The reaction O-Cu(acac)* + H2 → O-CuH* + Hacac (co-reactant's ligand exchange; following O-H* + Cu(acac)2 → O-Cu(acac)* + Hacac; the grafted Cu is bonded to one O of the surface) on SiO2(101) surface (α-cristobalite) bearing 4.9 OH/nm² as single silanols (1.63 nm² cell) was studied in RPBE//r²SCAN+rVV10 (remark: r2SCAN+rVV10 missed its lab check on barriers), where its Ea (relative to the adsorbed state) equals 1.22 eV, its ETS relative to separated reactants equals 1.46 eV, its reverse barrier height with respect to the products in their adsorbed state equals 0.66 eV and its max(Ej − Ei) over all states i and later states j of the reaction path, including the desorbed state equals 1.46 eV.